When a substrate-free layer, 2.9 nm thick, parallel to the (10-11) plane of titanium (Ti) [P6<sub>3</sub>/mmc, hexagonal] (thickness 26 atomic layers, two Ti-terminated surfaces, each cut 0.37 Å above the underlying layer, T = 300 K, I ∥ [1-210]) is calculated with r2SCAN (remark: not checked against measurements; magnetic here, unlike the bulk, perhaps spuriously; functionals differ widely on its moments), the ballistic conductance per unit width G/W is 19.8 G₀/nm, the area-normalized ballistic conductance is 0.529 ×10¹⁵ S/m², the ballistic conductance per unit area relative to bulk is 0.864, the σ/σ<sub>bulk</sub> in the constant relaxation time approximation with τ = τ<sub>bulk</sub> is 0.794 and the majority-spin ballistic conductance fraction G<sub>maj</sub>/(G<sub>maj</sub> + G<sub>min</sub>) is 48 %.

We ran PBEsol + non-self-consistent spin-orbit coupling on rescaled r²SCAN geometries on a free-standing 0.44 nm thick (100) film of OsSi [Pm-3m] (3 atomic layers, both faces Si-terminated, 300 K, current along [010]) (remark: not checked against measurements) and found that its ballistic conductance per unit width G/W is 4.32 G₀/nm, its area-normalized ballistic conductance is 0.760 ×10¹⁵ S/m², its ballistic conductance per unit area relative to bulk is 2.14 and its σ/σ<sub>bulk</sub> in the constant relaxation time approximation with τ = τ<sub>bulk</sub> is 1.37.

We ran RPBE on rescaled r²SCAN geometries on a substrate-free layer, 1.19 nm thick, parallel to the (111) plane of gold (Au) [Fm-3m, cubic] (thickness: 5 atomic layers, top-side adsorbate: ordered H at 6.8 atoms/nm², temperature: 300 K, transport direction: [10-1]) (remark: not checked against measurements) and found that its ballistic conductance per width G/W at -0.2 eV relative to the Fermi level is 9.97 G₀/nm, its ballistic conductance per width G/W at -0.1 eV relative to the Fermi level is 10.0 G₀/nm, its ballistic conductance per width G/W at +0.1 eV relative to the Fermi level is 10.0 G₀/nm and its ballistic conductance per width G/W at +0.2 eV relative to the Fermi level is 10.3 G₀/nm.

When a substrate-free layer, 1.18 nm thick, parallel to the (001) plane of ditungsten nitride (W<sub>2</sub>N) [I4<sub>1</sub>/amd, tetragonal] (18-atomic-layer film, top and bottom W-terminated, cut placed 0.14 Å above the next N layer, 300 K, current along whichever in-plane ⟨100⟩ axis conducts less) is calculated with r2SCAN (remark: not checked against measurements), the ballistic conductance per width G/W at -0.2 eV relative to the Fermi level is 9.74 G₀/nm, the ballistic conductance per width G/W at -0.1 eV relative to the Fermi level is 9.31 G₀/nm, the ballistic conductance per width G/W at +0.1 eV relative to the Fermi level is 8.57 G₀/nm and the ballistic conductance per width G/W at +0.2 eV relative to the Fermi level is 7.83 G₀/nm.

We ran PBEsol on rescaled r²SCAN geometries on a free-standing 2.2 nm thick (0001) film of NbSi2 [P6222] (10 atomic layers, 300 K, current along [10-10]) (remark: not checked against measurements) and found that its ballistic conductance per unit width G/W is 9.64 G₀/nm, its area-normalized ballistic conductance is 0.341 ×10¹⁵ S/m², its ballistic conductance per unit area relative to bulk is 0.979 and its σ/σ<sub>bulk</sub> in the constant relaxation time approximation with τ = τ<sub>bulk</sub> is 0.681.

When a substrate-free layer, 2.97 nm thick, parallel to the (110) plane of purple gold (AuAl<sub>2</sub>) [Fm-3m, cubic] (14-atomic-layer film with current flowing along [001] at 300 K) is calculated with RPBE on rescaled r²SCAN geometries (remark: not checked against measurements), the ballistic conductance per unit width G/W is 23.8 G₀/nm, the area-normalized ballistic conductance is 0.613 ×10¹⁵ S/m², the ballistic conductance per unit area relative to bulk is 0.843 and the σ/σ<sub>bulk</sub> in the constant relaxation time approximation with τ = τ<sub>bulk</sub> is 0.612.

When a free-standing 3.07 nm thick (111) film of Al3Sc [Pm-3m] (13 atomic layers, with 3.5 O atoms/nm² adsorbed in an ordered layer on the top face, 300 K, current along [1-21]) is calculated with PBEsol on rescaled r²SCAN geometries (remark: not checked against measurements), the ballistic conductance per unit width G/W is 14.3 G₀/nm, the area-normalized ballistic conductance is 0.363 ×10¹⁵ S/m², the ballistic conductance per unit area relative to bulk is 0.641, the σ/σ<sub>bulk</sub> in the constant relaxation time approximation with τ = τ<sub>bulk</sub> is 0.429 and the fraction of the adsorbate-free film's ballistic conductance along the same lattice direction is 0.983.

We ran r2SCAN on a substrate-free layer, 3.06 nm thick, parallel to the (100) plane of ruthenium monosilicide (RuSi) [Pm-3m, cubic] (thickness 21 atomic layers, two Si-terminated surfaces, T = 300 K, I ∥ [011]) (remark: not checked against measurements) and found that its ballistic conductance per unit width G/W is 18.8 G₀/nm, its area-normalized ballistic conductance is 0.475 ×10¹⁵ S/m², its ballistic conductance per unit area relative to bulk is 1.10 and its σ/σ<sub>bulk</sub> in the constant relaxation time approximation with τ = τ<sub>bulk</sub> is 0.695.

When a free-standing 0.21 nm thick (11-20) film of Pd2Al3 [P-3m1] (1 atomic layer, 300 K, current along [0001]) is calculated with PBEsol + non-self-consistent spin-orbit coupling on rescaled r²SCAN geometries (remark: not checked against measurements), the ballistic conductance per width G/W at -0.2 eV relative to the Fermi level is 2.96 G₀/nm, the ballistic conductance per width G/W at -0.1 eV relative to the Fermi level is 3.19 G₀/nm, the ballistic conductance per width G/W at +0.1 eV relative to the Fermi level is 3.48 G₀/nm and the ballistic conductance per width G/W at +0.2 eV relative to the Fermi level is 3.55 G₀/nm.

We ran PBEsol + non-self-consistent spin-orbit coupling on rescaled r²SCAN geometries on a substrate-free layer, 1.25 nm thick, parallel to the (110) plane of platinum dialuminide (PtAl<sub>2</sub>) [Fm-3m, cubic] (6-atomic-layer film with current flowing along [1-10] at 300 K) (remark: not checked against measurements) and found that its ballistic conductance per unit width G/W is 10.1 G₀/nm, its area-normalized ballistic conductance is 0.624 ×10¹⁵ S/m², its ballistic conductance per unit area relative to bulk is 0.728 and its σ/σ<sub>bulk</sub> in the constant relaxation time approximation with τ = τ<sub>bulk</sub> is 0.491.

When a free-standing 1.12 nm thick (10-10) film of MoP [P-6m2] (8 atomic layers, unlike faces with the top one P-terminated, with 9.7 O atoms/nm² adsorbed in an ordered layer on the top face, 300 K, current along [0001]) is calculated with PBEsol on rescaled r²SCAN geometries (remark: not checked against measurements), the ballistic conductance per unit width G/W is 6.90 G₀/nm, the area-normalized ballistic conductance is 0.480 ×10¹⁵ S/m², the ballistic conductance per unit area relative to bulk is 0.633, the σ/σ<sub>bulk</sub> in the constant relaxation time approximation with τ = τ<sub>bulk</sub> is 0.341 and the fraction of the adsorbate-free film's ballistic conductance along the same lattice direction is 0.783.

When a substrate-free layer, 0.71 nm thick, parallel to the (111) plane of elemental silver (Ag) [Fm-3m, cubic] (thickness: 3 atomic layers, top-side adsorbate: ordered F at 6.9 atoms/nm², temperature: 300 K, transport direction: [10-1]) is calculated with r2SCAN (remark: not checked against measurements), the ballistic conductance per unit width G/W is 5.38 G₀/nm, the area-normalized ballistic conductance is 0.586 ×10¹⁵ S/m², the ballistic conductance per unit area relative to bulk is 0.646, the σ/σ<sub>bulk</sub> in the constant relaxation time approximation with τ = τ<sub>bulk</sub> is 0.490 and the fraction of the adsorbate-free film's ballistic conductance along the same lattice direction is 0.612.

We ran PBEsol + non-self-consistent spin-orbit coupling on rescaled r²SCAN geometries on a substrate-free layer, 0.55 nm thick, parallel to the (0001) plane of dipalladium silicide (Pd<sub>2</sub>Si) [P-62m, hexagonal] (atomic layers: 3, termination: Pd/Si on both faces, cut 1.75 Å above the next Pd/Si layer, temperature: 300 K, transport direction: [11-20]) (remark: not checked against measurements) and found that its ballistic conductance per unit width G/W is 5.42 G₀/nm, its area-normalized ballistic conductance is 0.775 ×10¹⁵ S/m², its ballistic conductance per unit area relative to bulk is 2.22 and its σ/σ<sub>bulk</sub> in the constant relaxation time approximation with τ = τ<sub>bulk</sub> is 1.34.

When a substrate-free layer, 3.04 nm thick, parallel to the (112) plane of tantalum monophosphide (TaP) [I4<sub>1</sub>md, tetragonal] (asymmetric slab of 28 atomic layers, Ta-terminated top surface, T = 300 K, transport along [11-1]) is calculated with r2SCAN (remark: not checked against measurements; magnetic here, unlike the bulk, perhaps spuriously; functionals differ widely on its moments), the ballistic conductance per width G/W at -0.2 eV relative to the Fermi level is 3.67 G₀/nm, the ballistic conductance per width G/W at -0.1 eV relative to the Fermi level is 3.45 G₀/nm, the ballistic conductance per width G/W at +0.1 eV relative to the Fermi level is 3.98 G₀/nm and the ballistic conductance per width G/W at +0.2 eV relative to the Fermi level is 4.97 G₀/nm.

We ran PBEsol on rescaled r²SCAN geometries on a substrate-free layer, 0.78 nm thick, parallel to the (10-10) plane of intermetallic Cu<sub>2</sub>Al<sub>3</sub> [P-3m1, trigonal] (thickness 7 atomic layers, two Al-terminated surfaces, T = 300 K, I ∥ [0001]) (remark: not checked against measurements) and found that its ballistic conductance per width G/W at -0.2 eV relative to the Fermi level is 5.08 G₀/nm, its ballistic conductance per width G/W at -0.1 eV relative to the Fermi level is 5.13 G₀/nm, its ballistic conductance per width G/W at +0.1 eV relative to the Fermi level is 5.27 G₀/nm and its ballistic conductance per width G/W at +0.2 eV relative to the Fermi level is 4.91 G₀/nm.

When a substrate-free layer, 0.77 nm thick, parallel to the (0001) plane of intermetallic Al<sub>3</sub>Ir [P6<sub>3</sub>/mmc, hexagonal] (6 atomic layers thick, Al outermost and Al/Ir second on each side, 1.32 Å apart before relaxation, current in the [11-20] direction at 300 K) is calculated with r2SCAN (remark: not checked against measurements; magnetic here, unlike the bulk, perhaps spuriously; another spin state competes), the ballistic conductance per width G/W at -0.2 eV relative to the Fermi level is 5.68 G₀/nm, the ballistic conductance per width G/W at -0.1 eV relative to the Fermi level is 5.84 G₀/nm, the ballistic conductance per width G/W at +0.1 eV relative to the Fermi level is 5.14 G₀/nm and the ballistic conductance per width G/W at +0.2 eV relative to the Fermi level is 4.73 G₀/nm.

When a substrate-free layer, 0.62 nm thick, parallel to the (110) plane of intermetallic Al<sub>2</sub>Sc [Fd-3m, cubic] (thickness 5 atomic layers, two Al-terminated surfaces, T = 300 K, I ∥ [1-10]) is calculated with RPBE on rescaled r²SCAN geometries (remark: not checked against measurements; functionals differ widely on its moments), the ballistic conductance per width G/W at -0.2 eV relative to the Fermi level is 4.50 G₀/nm, the ballistic conductance per width G/W at -0.1 eV relative to the Fermi level is 5.16 G₀/nm, the ballistic conductance per width G/W at +0.1 eV relative to the Fermi level is 3.53 G₀/nm and the ballistic conductance per width G/W at +0.2 eV relative to the Fermi level is 3.35 G₀/nm.

We ran PBEsol on rescaled r²SCAN geometries on a substrate-free layer, 0.84 nm thick, parallel to the (100) plane of intermetallic Cu<sub>3</sub>Al [Pmmn, orthorhombic] (a shorter than b, 4 atomic layers, 300 K, current along [010]) (remark: not checked against measurements) and found that its ballistic conductance per unit width G/W is 9.85 G₀/nm, its area-normalized ballistic conductance is 0.913 ×10¹⁵ S/m², its ballistic conductance per unit area relative to bulk is 0.951 and its σ/σ<sub>bulk</sub> in the constant relaxation time approximation with τ = τ<sub>bulk</sub> is 0.886.

When a free-standing 0.7 nm thick (112) film of Al3Hf [I4/mmm] (D022 structure, 3 atomic layers, 300 K, current along [1-10]) is calculated with r2SCAN (remark: not checked against measurements), the ballistic conductance per width G/W at -0.2 eV relative to the Fermi level is 4.70 G₀/nm, the ballistic conductance per width G/W at -0.1 eV relative to the Fermi level is 4.85 G₀/nm, the ballistic conductance per width G/W at +0.1 eV relative to the Fermi level is 4.12 G₀/nm and the ballistic conductance per width G/W at +0.2 eV relative to the Fermi level is 4.07 G₀/nm.

We ran PBEsol on rescaled r²SCAN geometries on a substrate-free layer, 0.66 nm thick, parallel to the (112) plane of niobium monophosphide (NbP) [I4<sub>1</sub>md, tetragonal] (6 atomic layers thick, different top and bottom surfaces, ordered adsorption of F (3.4 atoms/nm²) on the Nb-terminated top only, conduction along [1-10] at 300 K) (remark: not checked against measurements; functionals differ widely on its moments) and found that its ballistic conductance per width G/W at -0.2 eV relative to the Fermi level is 1.54 G₀/nm, its ballistic conductance per width G/W at -0.1 eV relative to the Fermi level is 2.14 G₀/nm, its ballistic conductance per width G/W at +0.1 eV relative to the Fermi level is 3.88 G₀/nm and its ballistic conductance per width G/W at +0.2 eV relative to the Fermi level is 3.41 G₀/nm.

When a substrate-free layer, 0.87 nm thick, parallel to the (111) plane of titanium disilicide (TiSi<sub>2</sub>) [Fddd, orthorhombic] (shortest axis a, longest axis c, slab of 14 atomic planes terminated by Si on both sides, cut 0.28 Å above the next Si plane, top face carrying an ordered Cl layer at 4.4 atoms nm⁻², at 300 K with current in the [10-1] direction) is calculated with PBEsol on rescaled r²SCAN geometries (remark: not checked against measurements), the ballistic conductance per unit width G/W is 4.06 G₀/nm, the area-normalized ballistic conductance is 0.364 ×10¹⁵ S/m², the ballistic conductance per unit area relative to bulk is 0.621 and the σ/σ<sub>bulk</sub> in the constant relaxation time approximation with τ = τ<sub>bulk</sub> is 0.333.

When a free-standing 0.81 nm thick (112) film of Pt2Si [I4/mmm] (4 atomic layers, 300 K, current along [11-1]) is calculated with PBEsol + non-self-consistent spin-orbit coupling on rescaled r²SCAN geometries (remark: not checked against measurements), the ballistic conductance per width G/W at -0.2 eV relative to the Fermi level is 7.76 G₀/nm, the ballistic conductance per width G/W at -0.1 eV relative to the Fermi level is 8.66 G₀/nm, the ballistic conductance per width G/W at +0.1 eV relative to the Fermi level is 7.08 G₀/nm and the ballistic conductance per width G/W at +0.2 eV relative to the Fermi level is 6.77 G₀/nm.

We ran PBEsol + non-self-consistent spin-orbit coupling on rescaled r²SCAN geometries on a free-standing 1.17 nm thick (111) film of HfN [Fm-3m] (9 atomic layers, both faces Hf-terminated, 300 K, current along [1-21]) (remark: not checked against measurements; functionals differ widely on its moments) and found that its ballistic conductance per unit width G/W is 13.6 G₀/nm, its area-normalized ballistic conductance is 0.906 ×10¹⁵ S/m², its ballistic conductance per unit area relative to bulk is 0.785 and its σ/σ<sub>bulk</sub> in the constant relaxation time approximation with τ = τ<sub>bulk</sub> is 0.256.

When a substrate-free layer, 0.68 nm thick, parallel to the (11-20) plane of ruthenium metal (Ru) [P6<sub>3</sub>/mmc, hexagonal] (thickness: 5 atomic layers, top-side adsorbate: ordered Cl at 5 atoms/nm², temperature: 300 K, transport direction: [1-100]) is calculated with RPBE on rescaled r²SCAN geometries (remark: not checked against measurements; functionals differ widely on its moments), the ballistic conductance per unit width G/W is 5.70 G₀/nm, the area-normalized ballistic conductance is 0.646 ×10¹⁵ S/m², the ballistic conductance per unit area relative to bulk is 0.467, the σ/σ<sub>bulk</sub> in the constant relaxation time approximation with τ = τ<sub>bulk</sub> is 0.147, the majority-spin ballistic conductance fraction G<sub>maj</sub>/(G<sub>maj</sub> + G<sub>min</sub>) is 49 % and the fraction of the adsorbate-free film's ballistic conductance along the same lattice direction is 0.723.

We ran RPBE on rescaled r²SCAN geometries on a substrate-free layer, 1.11 nm thick, parallel to the (10-10) plane of intermetallic Ni<sub>2</sub>Al<sub>3</sub> [P-3m1, trigonal] (thickness 10 atomic layers, two Al-terminated surfaces, T = 300 K, I ∥ [1-210]) (remark: not checked against measurements) and found that its ballistic conductance per unit width G/W is 6.82 G₀/nm, its area-normalized ballistic conductance is 0.469 ×10¹⁵ S/m², its ballistic conductance per unit area relative to bulk is 0.814 and its σ/σ<sub>bulk</sub> in the constant relaxation time approximation with τ = τ<sub>bulk</sub> is 0.751.

When a substrate-free layer, 1.13 nm thick, parallel to the (112) plane of niobium monoarsenide (NbAs) [I4<sub>1</sub>md, tetragonal] (10 atomic layers thick, different top and bottom surfaces, ordered adsorption of N (3.2 atoms/nm²) on the Nb-terminated top only, conduction along [11-1] at 300 K) is calculated with PBEsol on rescaled r²SCAN geometries (remark: not checked against measurements; functionals differ widely on its moments), the ballistic conductance per unit width G/W is 2.81 G₀/nm, the area-normalized ballistic conductance is 0.194 ×10¹⁵ S/m², the ballistic conductance per unit area relative to bulk is 5.95, the σ/σ<sub>bulk</sub> in the constant relaxation time approximation with τ = τ<sub>bulk</sub> is 3.33 and the fraction of the adsorbate-free film's ballistic conductance along the same lattice direction is 0.994.

When a substrate-free layer, 1.66 nm thick, parallel to the (101) plane of iridium monosilicide (IrSi) [Pnma, orthorhombic] (24 atomic planes, Ir termination top and bottom, bulk-truncated d<sub>12</sub>(Ir–Si) = 0.21 Å, 300 K, I ∥ [10-1]) is calculated with PBEsol + non-self-consistent spin-orbit coupling on rescaled r²SCAN geometries (remark: not checked against measurements; functionals differ widely on its moments), the ballistic conductance per width G/W at -0.2 eV relative to the Fermi level is 6.36 G₀/nm, the ballistic conductance per width G/W at -0.1 eV relative to the Fermi level is 5.63 G₀/nm, the ballistic conductance per width G/W at +0.1 eV relative to the Fermi level is 5.41 G₀/nm and the ballistic conductance per width G/W at +0.2 eV relative to the Fermi level is 5.30 G₀/nm.

We ran PBEsol on rescaled r²SCAN geometries on a free-standing 0.72 nm thick (0001) film of TaN [P-6m2] (5 atomic layers, both faces Ta-terminated, with 6.7 H atoms/nm² adsorbed in an ordered layer on the top face, 300 K, current along [11-20]) (remark: not checked against measurements; functionals differ widely on its moments) and found that its ballistic conductance per unit width G/W is 4.66 G₀/nm, its area-normalized ballistic conductance is 0.503 ×10¹⁵ S/m², its ballistic conductance per unit area relative to bulk is 10.8, its σ/σ<sub>bulk</sub> in the constant relaxation time approximation with τ = τ<sub>bulk</sub> is 9.62 and its fraction of the adsorbate-free film's ballistic conductance along the same lattice direction is 0.566.

When a substrate-free layer, 2.43 nm thick, parallel to the (010) plane of hafnium disilicide (HfSi<sub>2</sub>) [Cmcm, orthorhombic] (16 atomic planes, Si termination top and bottom, bulk-truncated d<sub>12</sub>(Si–Hf) = 2.10 Å, 300 K, I ∥ [001]) is calculated with PBEsol on rescaled r²SCAN geometries (remark: not checked against measurements), the ballistic conductance per width G/W at -0.2 eV relative to the Fermi level is 16.5 G₀/nm, the ballistic conductance per width G/W at -0.1 eV relative to the Fermi level is 15.7 G₀/nm, the ballistic conductance per width G/W at +0.1 eV relative to the Fermi level is 12.9 G₀/nm and the ballistic conductance per width G/W at +0.2 eV relative to the Fermi level is 13.5 G₀/nm.

When a substrate-free layer, 1.4 nm thick, parallel to the (111) plane of nickel (Ni) [Fm-3m, cubic] (7-atomic-layer film with current flowing along [1-21] at 300 K) is calculated with PBEsol (remark: not checked against measurements), the ballistic conductance per width G/W at -0.2 eV relative to the Fermi level is 27.5 G₀/nm, the ballistic conductance per width G/W at -0.1 eV relative to the Fermi level is 27.6 G₀/nm, the ballistic conductance per width G/W at +0.1 eV relative to the Fermi level is 29.0 G₀/nm and the ballistic conductance per width G/W at +0.2 eV relative to the Fermi level is 26.8 G₀/nm.

We ran r2SCAN on a substrate-free layer, 0.67 nm thick, parallel to the (100) plane of tantalum monocarbide (TaC) [Fm-3m, cubic] (3-atomic-layer film with current flowing along [001] at 300 K) (remark: not checked against measurements) and found that its ballistic conductance per width G/W at -0.2 eV relative to the Fermi level is 7.35 G₀/nm, its ballistic conductance per width G/W at -0.1 eV relative to the Fermi level is 7.47 G₀/nm, its ballistic conductance per width G/W at +0.1 eV relative to the Fermi level is 7.83 G₀/nm and its ballistic conductance per width G/W at +0.2 eV relative to the Fermi level is 8.01 G₀/nm.

When a substrate-free layer, 3.66 nm thick, parallel to the (001) plane of zirconium trialuminide (Al<sub>3</sub>Zr) [I4/mmm, tetragonal] (D0_23, 25-layer slab, both surfaces Al-terminated, cut 2.14 Å above the underlying Al/Zr layer, T = 300 K, transport along [010]) is calculated with PBEsol on rescaled r²SCAN geometries (remark: not checked against measurements), the ballistic conductance per width G/W at -0.2 eV relative to the Fermi level is 19.1 G₀/nm, the ballistic conductance per width G/W at -0.1 eV relative to the Fermi level is 20.2 G₀/nm, the ballistic conductance per width G/W at +0.1 eV relative to the Fermi level is 21.6 G₀/nm and the ballistic conductance per width G/W at +0.2 eV relative to the Fermi level is 23.6 G₀/nm.